DFT results

DD-RSH-CAM run on triclinic ordered Hf₀.₅Zr₀.₅O₂ (P-1), W_Zr defect, ordered phase of the alloy (remark: spin-orbit coupling matters here, and is left out; less sure for a partly filled d or f shell; a charge may not be stable) finished: transition level above valence band (0/-1) = 6.00 eV, transition level below conduction band (0/-1) = 0.52 eV
r²SCAN run on interstitial oxygen in amorphous InGaZnO₄, peroxide site, bond lengths at q = 0: O(1)–Ga 1.88 Å, O(1)–Zn 2.07 Å, O(2)–Zn 2.00 and 2.22 Å (remark: a learned potential made the glass; not checked against measurements, and a related check on crystals missed; one site in one model; includes a lasting rearrangement of the glass) finished: transition level above valence band (0/-2) = 0.58 eV
HSE06 run on diamond cubic Si (Fd-3m), Cᵢ–Hᵢ pair, most favourable atomic arrangement for each defect charge finished: transition level above valence band (0/-1) = 1.05 eV, pressure coefficient of the transition level's height above the valence band (0/-1) = -20 meV/GPa, pressure coefficient of the transition level's depth below the conduction band (0/-1) = 2 meV/GPa
r²SCAN run on 4H-SiC (P63mc), Hg on Si's site, in its lowest form at each charge (remark: not checked against measurements) finished: transition level above valence band (-1/-2) = 1.36 eV, pressure coefficient of the transition level's height above the valence band (-1/-2) = 5 meV/GPa, pressure coefficient of the transition level's depth below the conduction band (-1/-2) = -2 meV/GPa
DD-r2SCAN run on A-type La₂O₃, Y_La defect, total magnetic moment 1 μB for q = +1 and 0 μB for q = 0 (remark: the host itself traps this carrier about as well) finished: transition level above valence band (+1/0) = 0.92 eV, transition level below conduction band (+1/0) = 5.11 eV
DD-RSH-CAM run on alpha-Si₃N₄, Er_Si defect, Wyckoff 6c, CN = 4 (N), d_avg = 1.74 Å (remark: this method missed its lab check; 4f levels left out) finished: transition level above valence band (+1/-1) = 2.22 eV, transition level below conduction band (+1/-1) = 5.03 eV
HSE06 run on cubic In₂O₃, Bi_In defect, at the In site with 6 O neighbors (average distance 2.19 Å), spin moment 1 μB in the +1 charge state and 0 μB in the 0 charge state finished: transition level above valence band (+1/0) = 1.75 eV, transition level below conduction band (+1/0) = 0.86 eV
r2SCAN with HSE06 band edges run on monoclinic HfO₂, Au_Hf defect (remark: spin-orbit coupling matters here, and is left out; less sure for a partly filled d or f shell; a charge may not be stable; the host's gap may be too narrow) finished: transition level above valence band (-1/-2) = 3.27 eV, transition level below conduction band (-1/-2) = 2.41 eV, transition level above valence band (-2/-3) = 3.49 eV, transition level below conduction band (-2/-3) = 2.19 eV
DD-RSH-CAM run on 2H-WSe₂, Sn_Se defect finished: transition level above valence band (0/-1) = 0.67 eV, transition level below conduction band (0/-1) = 0.84 eV, transition level above valence band (-1/-2) = 1.09 eV, transition level below conduction band (-1/-2) = 0.42 eV
dielectric-dependent range-separated hybrid r2SCAN run on vacancy of S in free-standing monolayer PdS2 (pentagonal) (remark: such values missed their lab check) finished: transition level above valence band (-1/-2) = 2.90 eV, transition level below conduction band (-1/-2) = -0.14 eV, transition level relative to the vacuum level (-1/-2) = -3.63 eV
HSE06 run on monoclinic Ga₂O₃, As_O defect, O site with Ga coordination number 3 and average bond distance 1.87 Å, supercell moment 1 μB for charge +2, 0 μB for charge +1, metastable atomic arrangement for charge +2 (remark: one charge is never the lowest (negative U)) finished: transition level above valence band (+2/+1) = 1.24 eV, transition level below conduction band (+2/+1) = 2.97 eV
HSE06 run on wurtzite GaN, Ni_Ga defect (remark: less sure for a partly filled d or f shell; the host's gap may be too narrow; this method missed its lab check) finished: transition level above valence band (0/-1) = 1.71 eV, transition level below conduction band (0/-1) = 1.51 eV
r2SCAN+rVV10 with HSE06 band edges + a hydrogenic model with r2SCAN's band mass run on 2H-MoS₂, B_S defect finished: transition level above valence band (0/-1) = 0.09 eV, transition level below conduction band (0/-1) = 1.39 eV
r2SCAN with HSE06 band edges run on c-BN, Coᵢ defect (remark: a lower state may be missing; less sure for a partly filled d or f shell; an unsure finite-size correction; the host's gap may be too narrow) finished: transition level above valence band (+3/+2) = 0.44 eV, transition level below conduction band (+3/+2) = 5.35 eV, transition level above valence band (+2/+1) = 1.42 eV, transition level below conduction band (+2/+1) = 4.37 eV
HSE06 run on single carbon atom adsorbed on a suspended InSe monolayer (remark: the same atoms are lower as another defect; such values missed their lab check) finished: transition level above valence band (+1/0) = 0.65 eV, transition level below conduction band (+1/0) = 1.61 eV, transition level relative to the vacuum level (+1/0) = -5.78 eV, transition level above valence band (0/-1) = 1.85 eV, transition level below conduction band (0/-1) = 0.42 eV, transition level relative to the vacuum level (0/-1) = -4.58 eV
r²SCAN run on zinc blende Si₀.₅Ge₀.₅, B_Si–Va_Si pair, ordered alloy, lowest-energy configuration for each charge state (remark: the spin is unsure; not checked against measurements) finished: transition level above valence band (0/-1) = 0.24 eV, pressure coefficient of the transition level's height above the valence band (0/-1) = -7 meV/GPa, pressure coefficient of the transition level's depth below the conduction band (0/-1) = -10 meV/GPa
r²SCAN run on α-Al₂O₃, F_O–Va_O pair, most favourable atomic arrangement for each defect charge (remark: not checked against measurements) finished: transition level above valence band (0/-1) = 6.39 eV, pressure coefficient of the transition level's height above the valence band (0/-1) = 29 meV/GPa, pressure coefficient of the transition level's depth below the conduction band (0/-1) = 21 meV/GPa
dielectric-dependent range-separated hybrid r2SCAN run on Na adatom on a freestanding 2H-WS₂ monolayer (remark: a shallow level, mostly set by the cell's size; depends on the cell's size; such values missed their lab check) finished: transition level above valence band (+1/0) = 2.17 eV, transition level below conduction band (+1/0) = 0.76 eV, transition level relative to the vacuum level (+1/0) = -4.26 eV
r2SCAN+rVV10 + SOC run on Mo adatom on a freestanding 2H-MoSe₂ monolayer (remark: the same atoms are lower as another defect; such values missed their lab check) finished: transition level above valence band (-1/-2) = 1.84 eV, transition level below conduction band (-1/-2) = -0.38 eV, transition level relative to the vacuum level (-1/-2) = -3.64 eV
G0W0 from r2SCAN + r2SCAN relaxation energies run on zinc-blende ZnSe (F-43m), interstitial Ti (remark: a lower state may be missing; less sure for a partly filled d or f shell; a charge may not be stable; an unsure finite-size correction; the host's gap may be too narrow; not converged with the cell's size; not checked against measurements) finished: transition level above valence band (+4/+3) = 0.43 eV
DD-r2SCAN run on CuAu-I ordered In₀.₅Ga₀.₅As (P-4m2), As_In defect, total magnetic moment 0 μB for q = +2 and 1 μB for q = +1 finished: transition level above valence band (+2/+1) = 0.33 eV, transition level below conduction band (+2/+1) = 0.32 eV